Simulation summary

Task: estimate the GFN1-xTB (tight binding) result for Si4Ge3Sn (space group Cm).
Answer: calculated bandgap 0.0 eV

Q: What does hybrid DFT (HSE06) give for HfNbSi4C6 (space group Cm)?
A: The calculated bandgap is 0.0 eV.

Task: estimate the DFT (r2SCAN) result for K2MnCl4Br2 (space group I4/mmm) (biaxial ε∥ = +1.2%, (001) plane).
Answer: calculated bandgap 0.7 eV

Task: estimate the hybrid DFT (HSE06) result for LiSr2CuO4 (space group P4/mmm).
Answer: calculated bandgap 1.9 eV

Task: estimate the DFT (PBEsol) result for LaScRhSi2 (space group I-4m2).
Answer: calculated bandgap 0.0 eV

Q: What does hybrid DFT (HSE06) give for MgZn2SSe2 (space group Cm)?
A: The calculated bandgap is 3.0 eV.

Q: What does HSE12s give for Sc6In3PN2 (space group C2/m)?
A: The calculated bandgap is 0.0 eV.

Task: estimate the TASK result for LiBeP (space group R-3m).
Answer: calculated bandgap 1.9 eV

Q: What does HISS give for Mg2ScSn (space group P4/mmm)?
A: The calculated bandgap is 0.0 eV.

Task: estimate the BLYP result for Nb6MoPt (space group Pm-3).
Answer: calculated bandgap 0.0 eV

Experiment gives unstrained Al2Y (Fd-3m) a band gap of 0 eV (a metal, no gap).
Q: What does hybrid DFT (HSE06) give for Al2Y (space group I4/mmm) (lattice parameters set to Mg2Y values)?
A: The calculated bandgap is 0.0 eV.

Q: What does hybrid DFT (HSE06) give for ordered MgS0.5Te0.5 (space group R3m)?
A: The calculated bandgap is 2.3 eV.

Q: What does hybrid DFT (HSE06) give for RaSrSeTe (space group R3m) (on the lattice of BaSrSeTe)?
A: The calculated bandgap is 2.5 eV.

Q: What does DFT (r2SCAN) give for InB3Sb4 (space group Cm)?
A: The calculated bandgap is 0.0 eV.

Task: estimate the rSCAN result for ordered PbSe0.25Te0.75 (space group P4/mmm).
Answer: calculated bandgap 0.6 eV

In experiments on Al2S3 (P61), the band gap is 4.1 eV.
Task: estimate the PBE0 result for Al2S3 (aluminium sulphide) (space group Imm2).
Answer: calculated bandgap 3.8 eV

Task: estimate the hybrid DFT (HSE06) result for RuNiZn2 (space group P4/mmm) (lattice parameters set to FeNiZn2 values).
Answer: calculated bandgap 0.0 eV

Task: estimate the HSEsol result for Y2PdCdAl4 (space group Amm2).
Answer: calculated bandgap 0.0 eV

Task: estimate the hybrid DFT (HSE06) result for CaGa6 (space group P4/mmm).
Answer: calculated bandgap 0.0 eV

Q: What does hybrid DFT (HSE06) give for KBrF6 (potassium hexafluorobromate) (space group R-3)?
A: The calculated bandgap is 5.1 eV.

Task: estimate the r2SCAN+SOC result for PdPtH6 (space group R-3) (+1.6% biaxial strain in the (10-10) plane, other dimensions held).
Answer: calculated bandgap 0.0 eV

Task: estimate the hybrid DFT (HSE06) result for ordered LaRuGe0.5Si0.5 (space group P4mm) (at p = 6 GPa).
Answer: calculated bandgap 0.0 eV

Q: What does DFT (LDA) give for ordered In0.25Ga0.5Al0.25Sb (space group Amm2)?
A: The calculated bandgap is 0.0 eV.

Q: What does WC give for MoTa3Nb2C3 (space group P3m1)?
A: The calculated bandgap is 0.0 eV.